First-principles data

| Formula | Space group | Case | Method | Remark | Result |
|---|---|---|---|---|---|
| a-InGaZnO4 (low density, 5.53 g/cc) | - | Zn atom (bonded to 4 O; 3.62 Å from the defect) at interstitial H (charge -1; as a hydroxyl; nearest metals Zn at 2.5 Å, Zn at 2.5 Å, Zn at 2.7 Å, Zn at 3.2 Å and Zn at 3.6 Å) | HSE06 on r2SCAN geometries | such values missed their lab check; a learned potential made the glass; it may ionize in a larger cell; metals trap two of the electrons, and in HSE06 such forms are almost never as stable as charge +1; includes a lasting rearrangement of the glass | C_Q(⁶⁷Zn) -14.7 MHz |
| monoclinic hafnium(IV) oxide | P21/c, #14 | Ru_Hf defect, charge -3, spin 1/2, about C1 symmetry, nucleus: Ru with 4 O at 2.02 to 2.13 Å and 1 Hf at 2.67 Å, part of the defect and with the most spin | PBEsol on HSE06 geometries | this charge is never the stable one | N↑ − N↓ in the atom's Voronoi cell 0.905 electrons |
| gaseous CdBr2 | - | name: cadmium dibromide | B2GP-PLYP-D3(BJ)//ωB97X-D3(BJ) | not checked against measurements | adiabatic ionization energy (AIE) 10.45 eV; vertical electron affinity 0.72 eV; electron affinity E(optimized neutral) − E(optimized anion) 1.57 eV; vertical detachment energy of the anion 2.57 eV |
| elemental silicon (Si) | - | Ga_Si-Zn_Si complex, lowest-energy configuration for each charge state | DD-r2SCAN | - | P_min (q = 0), lowest principal value of the elastic dipole tensor Pij (P > 0 for expansion) -1.8 eV; P2 (q = 0), elastic dipole tensor eigenvalue with P1 ≤ P2 ≤ P3 (positive for expansion) 4.4 eV; largest eigenvalue of the defect force-dipole tensor at charge 0 (positive when the defect expands the lattice) 11.1 eV |
| the gas-phase dissociative electron attachment e⁻ + TeH(OEt) → TeH⁻ + OEt | - | - | PBE0-D3(BJ)//ωB97X-D3(BJ) | not checked against measurements; a structure keeps a stray imaginary mode | thermodynamic threshold energy at 0 K -0.12 eV |
| β-Si3N4(0001) with 6.0 NH2 and 6.0 NH per nm² | - | band of the rock of CH3 bonded to C (mixed with the rock of CH3 bonded to N; C-C stretch of CH3 bonded to C; the highest in wavenumber of 3 such; 2 modes per cell) at the reacting site after the step N-H* + Hf(NEtMe)4 → N-Hf(NEtMe)3* + HNEtMe, 1.5 nm² cell | DFT-PBEsol | not checked against measurements; the product may have lower forms | IIR per cell (E ⊥ surface) 1.6 km/mol |
| Zn atom dissolved interstitially in amorphous In2O3 | - | q = +2, mean over supercells | DFT-r2SCAN | a learned potential made the glass | Bader charge on the zinc (Zn) atom before migration 1.25 e; net spin moment at the initial site of the migration path 0 μ_B; closest-atom distance from Zn at the starting site for migration 1.94 Å; strain energy of the glass in the initial state of migration 2.53 eV |
| rutile germanium(IV) oxide | - | C_O defect | DD-RSH-CAM | a further charge may be stable | most positive stable charge state 0.00 e; minimum stable charge q_min -1 e |
| step with initial state cyclo[C(CH(CH3)2)CHCC(CH3)(O)CHCH]* and final state cyclo[C(CH(CH2)(CH3))CHCC(CH3)(O)CHCH]* + H* on Ru (10-15) | - | - | rev-vdW-DF2 | not checked against measurements | energy of reaction with all species adsorbed separately -0.38 eV |
| bixbyite In2O3 | Ia-3 | interstitial N, in its lowest form at each charge | DFT-HSE06 | not checked against measurements | change in defect formation energy at -1.5% volumetric strain under hydrostatic deformation, charge state +3, Fermi level at the VBM 282 meV; change in defect formation energy at +1.5% volumetric strain under hydrostatic deformation, charge state +3, Fermi level at the VBM -282 meV; strain-induced change in formation energy of the defect in charge state +3 with the Fermi level at the valence band maximum, most favourable orientation, (001) biaxial strain of -2% 376 meV; strain-induced change in formation energy of the defect in charge state +3 with the Fermi level at the valence band maximum, most favourable orientation, (001) biaxial strain of +2% -423 meV; ΔE_form (-1% strain, uniaxial stress ∥ [110], q = +3, EF at VBM, most stable orientation) 49 meV; ΔE_form (+1% strain, uniaxial stress ∥ [110], q = +3, EF at VBM, most stable orientation) -73 meV |
| Mo(PF)F* dissociation to Mo(PF)* + F* at the (110) surface of molybdenum | - | - | optB88-vdW//rev-vdW-DF2 | this method puts whole depositions too far uphill | energy of reaction with all species adsorbed separately 0.32 eV |
| amorphous InGaZnO_x (In/Ga/Zn molar ratio 5/1/6) | - | O atom (bonded to 2 In and 1 Zn; 3.36 Å from the defect) at interstitial H (charge -1; as a hydroxyl; nearest metals Zn at 2.3 Å, Zn at 2.4 Å, Zn at 2.8 Å, Zn at 2.8 Å and In at 2.8 Å) | DFT-r2SCAN | not checked against measurements; a learned potential made the glass; it may ionize in a larger cell; metals trap two of the electrons, and in HSE06 such forms are almost never as stable as charge +1; includes a lasting rearrangement of the glass; without the cell's charged background, about 0.2 eV higher per unit of positive charge; with the core hole its sign may differ | initial-state ΔBE(O 1s) vs. the O mean in the defect-free film -0.79 eV; initial-state O 1s core-level binding energy shift relative to the same atom in the defect-free structure 0.03 eV |
| bare Co(0001) | - | isopropoxodimethylaluminium adsorbed, 0.84 nm² cell | optB88-vdW//r2SCAN+rVV10 | not checked against measurements | adsorption energy of the intact molecule, negative when bound -1.69 eV |
| O vacancy near the amorphous HfO2/amorphous InGa3Zn2O8 interface | - | mixed Ga/Hf coordination (2 Ga, 1 Hf), 1.4 Å inside a-InGa3Zn2O8 from interface 1 | DFT-r2SCAN | one site in one model; a metastable level in HSE06; the glass itself may hold the carrier; includes a wider rearrangement of the stack; not converged with the cell's size; the same calculation in HSE06 missed its lab check | (+1/0) charge transition level above the a-InGa3Zn2O8 VBM 1.42 eV |
| clean Cu(110) | - | reaction BuSH → SH* + C4H9* (BuSH = butanethiol), slab cell with a surface area of 1.08 nm² | r2SCAN+rVV10 | not checked against measurements | reaction energy before product desorption, relative to the separated reactants -2.13 eV |
| vapor-phase conversion of Si(CH3)3(N(CH3)2) to SiH(CH3)2(N(CH3)2) through ligand exchange with AlH3 (coproduct AlH2(CH3)) | - | - | transition-state theory with Eckart tunneling on ωB97M-V//ωB97X-D3(BJ) | not checked against measurements | log₁₀ reaction probability per collision (100 °C, high-pressure limit) -16.5; log₁₀ reaction probability per collision (200 °C, high-pressure limit) -14.3; log₁₀ reaction probability per collision (300 °C, high-pressure limit) -12.9; log₁₀ reaction probability per collision (400 °C, high-pressure limit) -11.9 |
| Y4PdGa12 | Im-3m, #229 | cell and coordinates from the r²SCAN meta-GGA | DFT-r2SCAN | - | resistivity–mean free path product, constant-λ approximation 25.9 ×10⁻¹⁶ Ω m² |
| IrAl | Pm-3m, #221 | free-standing [111] NW (diameter 0.96 nm), modeled as a periodic Al14Ir14 cell of 28 atoms | PBEsol on rescaled r2SCAN geometries | functionals differ widely on its moments | DOS at EF 0.677 states/(eV atom) |
| amorphous InGaZnO_x (In/Ga/Zn molar ratio 2/1/2) | - | O atom (bonded to 1 In, 1 Ga and 2 Zn; to 1 In, 1 Ga and 1 Zn without the defect; 3.52 Å from the defect) at interstitial H (charge +1; as a hydroxyl; nearest metals Ga at 2.3 Å, Ga at 2.5 Å, Zn at 2.7 Å, Ga at 3.3 Å and In at 3.3 Å) | LAK on r2SCAN geometries | such values missed their lab check; a learned potential made the glass; includes a lasting rearrangement of the glass | ¹⁷O QCC (C_Q) -2.29 MHz |
| N/RuAl(100) (CsCl type, Al termination, 1 adatom/cell) | - | A = 142 Å² per surface cell | DFT-r2SCAN | - | mean Al-N bond length between added atoms and substrate 2.03 Å; mean Ru-N bond length between added atoms and substrate 2.33 Å |
| H at the Σ9 (221)[1-10] symmetric tilt grain boundary in fcc Rh | - | one solute atom per 0.87 nm² | DFT-r2SCAN | only its sign was checked against measurements; the host has moments that may be an artifact | solute-induced change in the work of separation per solute atom in the Rice-Wang model, lowest-energy site on either fracture surface (negative = embrittling) -0.54 eV; work of separation with solute minus that without, per area (solute at the most stable site of either fracture surface) -0.10 J/m2 |
| amorphous oxide of In and Ga in the atomic ratio 1:1 | - | H atom (neighbours In at 1.88 Å (which has 5 O), In at 2.00 Å (5 O); nearest O at 2.58 and 2.69 Å) at an O vacancy holding one H (charge +1; as H on metal; the missing O was bonded to 2 In and 1 Ga; nearest metals In at 1.8 Å, In at 2.0 Å, Ga at 2.8 Å, In at 3.6 Å and Ga at 3.7 Å) | LAK on r2SCAN geometries | such values missed their lab check, which had only other elements; a learned potential made the glass; includes a lasting rearrangement of the glass | ²H NMR quadrupolar coupling parameter C_Q 0.040 MHz; ηQ 0.66 |
| H2O adsorbed on fluorinated α-Al2O3(0001), with 15.3 bridging F per nm² | - | coverage 0.73 per nm², intact | RPA+rSE@PBEsol//r2SCAN+rVV10 | not checked against measurements | binding energy to the surface (negative if bound) -0.13 eV |
| gas-phase ion-pair formation e⁻ + SiCl(OEt) → SiCl⁻ + OEt⁺ (rearranged) + e⁻ | - | - | r2SCAN-D4//ωB97X-D3(BJ) | not checked against measurements | thermodynamic threshold energy at 0 K 9.61 eV |